First-principles data

| crystal | method | remark | theoretical gap with tail states [eV] |
|---|---|---|---|
| amorphous Si58Al28Y14 oxynitride with 22% N | HSE | a learned potential made the glass | 4.46 |
| amorphous 77.3SiO₂-15.3Y₂O₃-7.4Ta₂O₅ (mol%) | HSE | a learned potential made the glass | 5.42 |
| amorphous 36.5Al₂O₃-54SiO₂-9.5La₂O₃ (mol%) | r²SCAN | a learned potential made the glass | 4.28 |
| amorphous Si₀.₅₈Y₀.₄₂O₁.₀₁N₀.₅₂ | HSE | a learned potential made the glass | 4.18 |
| amorphous 71SiO₂-29Al₂O₃ (mol%) | HSE | a learned potential made the glass | 5.80 |
| amorphous Si60La25Al15 oxide | HSE | a learned potential made the glass | 5.75 |
| amorphous 39SiO₂-39SrO-22MgO (mol%) | HSE | a learned potential made the glass | 5.24 |
| amorphous Si₀.₈₁Ta₀.₁₉O₁.₃₂₃N₀.₅₁₅ | HSE | a learned potential made the glass | 3.55 |
| amorphous 40.7Al₂O₃-37.4SiO₂-12.2La₂O₃-9.8Y₂O₃ (mol%) | HSE | a learned potential made the glass | 5.51 |
| amorphous 51.9SiO₂-24.4Ta₂O₅-23.7Y₂O₃ (mol%) | HSE | a learned potential made the glass | 5.19 |
| amorphous Si₀.₅₈Sr₀.₂₈Y₀.₁₄O₀.₈₉₅N₀.₅₀₃ | HSE | a learned potential made the glass | 4.20 |
| amorphous Al50Si27La23 oxide | HSE | a learned potential made the glass | 5.53 |
| amorphous Si49La37Al14 oxide | HSE | a learned potential made the glass | 5.72 |
| amorphous 38.5Al₂O₃-33.8SiO₂-15.4La₂O₃-12.3TiO₂ (mol%) | r²SCAN | a learned potential made the glass | 3.23 |
| amorphous Mg57Si43 oxynitride with 40% N | HSE | a learned potential made the glass | 3.89 |
| amorphous 83.3SiO₂-11.1La₂O₃-5.6TiO₂ (mol%) | r²SCAN | a learned potential made the glass | 3.86 |